Computed values

Formula & Space group & Case & observed & Theory & Result \\
\hline
caesium hexafluorosilicate (Cs$_{2}$SiF$_{6}$) & Fm$\bar{3}$m & +1% biaxial strain in the (111) plane & unstrained Cs2SiF6 (K2PtCl6 type, Fm-3m): a = 8.87 Å & hybrid DFT (HSE06) & unit-cell edge length a 9.039 Å; mass per unit volume 3.669 g/cc; avg. NN distance r$_{NN}$ 2.036 Å; minimum first-shell coordination distance d$_{min}$ of Si 1.698 Å; longest Si–neighbour distance in the first coordination sphere 1.698 Å; (111) out-of-plane strain -0.989 % \\
MnFeIr2Co2Ga2 & P-4m2 & - & - & PET-OMat-S (machine-learned potential) & G$_{Hill}$ 69.68 GPa; Young's modulus (Voigt–Reuss–Hill average) 186.1 GPa; elastic stiffness coefficient c$_{11}$ 314.9 GPa; elastic stiffness coefficient c$_{12}$ 84.42 GPa; elastic stiffness coefficient c$_{13}$ 166.9 GPa; elastic stiffness coefficient c$_{33}$ 232.2 GPa \\